Calculated properties

According to DFT (PBEsol), a substitutional Mg impurity at the In site (site 3 of 7) in In7AlP2Sb6 (space group Pm) (1 in 14) has an energy of substitution of -0.2 eV. According to hybrid DFT (HSE06), a substitutional Cu impurity at the Au site in La2AuGa7 (space group P-4m2) (1 in 4) has an energy of substitution of 0.5 eV. At the DFT (r2SCAN) level, Pb substituting for Sb (4-fold site) in Sr2Ag4BiSb3 (space group P-4m2) (1 in 12) (remark: doubtful) shows an energy of substitution of 0.1 eV. At the DFT (PBEsol) level, a substitutional Au impurity at the In site in rhombohedral In2O3 (1 in 12) shows an energy of substitution of 5.4 eV.